TASK gives interstitial oxygen near the interface between amorphous HfO<sub>2</sub> and the underlying amorphous InGaZnO<sub>4</sub> (within amorphous InGaZnO<sub>4</sub> at 1.6 Å from interface 1, bonding changes from 1 In + 1 O + 1 Zn at charge 0 to 1 Hf + 1 In + 1 Zn at charge -2) (remark: one site in one model; shallow levels aren't counted; includes a wider rearrangement of the stack) a stable charge with the Fermi level at the VBM of amorphous InGaZnO4 of 0.00 e and a stable charge with the Fermi level at the CBM of amorphous InGaZnO4 of -2 e.
r2SCAN-D4/SMD//B3LYP-D4 predicts that the aqueous cleavage of the Si-O bond of Si(CH=CH2)(CH3)2-OSiH3 (a cluster model of a silylated oxide or low-k film) by water (microsolvated by 3 additional waters, in pure water, direct adduct-free channel) (remark: this method missed its lab check; the change with temperature is unreliable) has a log10 of the Eyring rate per bond in s⁻¹ (80 °C, in pure water) of -7.0 and a log10 of the Eyring rate per bond in s⁻¹ (160 °C, in pure water) of -5.1.
harmonic transition-state theory on r2SCAN+rVV10//rev-vdW-DF2 predicts that the reaction RuCl2(CO)3* → RuCl2(CO)2* + CO* on Ru/Si-terminated CsCl-type RuSi(110) precovered with 16.5 Ru per nm² (lateral cell area: 0.97 nm²) (remark: the same calculation in rev-vdW-DF2 missed its lab check on clean surfaces' barriers; the surface itself rearranges; the program warned about an electronic state; may be too fast, as any rise to the separated fragments isn't counted) has a log10 of the reaction probability per collision from the gas (300 °C) of 0.0.
rev-vdW-DF2 predicts that the band of the rock of CH2 bonded to C and N (mixed with the rock of CH3 bonded to C; the 2nd highest in wavenumber of 3 such; one mode per cell) at the reacting site after the step O-H* + Hf(NEt2)4 → O-Hf(NEt2)3* + HNEt2 on hydroxylated α-cristobalite SiO<sub>2</sub>(101) (single silanols, 4.9 OH/nm²) (A<sub>cell</sub> = 1.6 nm²) (remark: such values missed their lab check in r2SCAN+rVV10; the product may have lower forms) has a harmonic wavenumber of 1115 cm-1.
dielectric-dependent r2SCAN hybrid on r2SCAN geometries predicts that Cl on C's site at the threading edge (a-type) dislocation in SiC (space group P63mc) (4H polytype, Burgers vector 1/3⟨11-20⟩, line along [0001], glide plane (1-100), lowest core structure found, one defect per 10.1 Å of line) (remark: the same calculation in r2SCAN missed its lab check in Si; may not be converged with the cell's size; a better reconstructed core would probably bind less) has a binding energy to the dislocation (positive if they attract, Fermi level at mid-gap, charge +1 at the core and +3 in the bulk) of 6.12 eV.
HSE06 hybrid DFT predicts that N_O + H near the interface of amorphous Al<sub>2</sub>O<sub>3</sub> on amorphous In<sub>3</sub>GaZn<sub>2</sub>O<sub>8</sub> (6.9 Å from interface 1 on the amorphous In<sub>3</sub>GaZn<sub>2</sub>O<sub>8</sub> side) (remark: one site in one model; includes a wider rearrangement of the stack; not checked against measurements) has a binding energy (positive if bound) relative to a free H atom (charge +3 before and after) of 3.22 eV and a binding energy (positive if bound) relative to a free H atom (charge +1 before and after) of 3.68 eV.
DFT (PBEsol) gives the band of the antisymmetric deformation of CH3 bonded to Si (2 modes per cell) at the reacting site after the step SiH3CH3(g) → SiH3* + CH3* (at the two atoms of one dimer (bare Si and bare Si)) on otherwise hydrogen-saturated 2×1 silicon (001) surface (A<sub>cell</sub> = 2.4 nm²) (remark: not checked against measurements; the product may have lower forms; rough, from few k-points) an infrared intensity (per cell, summed over both in-plane directions) of 8.9 km/mol.
harmonic transition-state theory on r2SCAN+rVV10//rev-vdW-DF2 predicts that the surface reaction H<sub>2</sub>O(ads) + O(ads) → 2 OH(ads) on Hf/N-terminated HfN(100) (remark: the same calculation in rev-vdW-DF2 missed its lab check on barriers) has a log10 of the forward rate constant in s⁻¹ (200 °C, per site at unit coverages) of 9.5, a log10 of the forward rate constant in s⁻¹ (300 °C, per site at unit coverages) of 10.0, a log10 of the forward rate constant in s⁻¹ (400 °C, per site at unit coverages) of 10.3 and a log10 of the backward rate constant in s⁻¹ (300 °C, per site at unit coverages) of -5.5.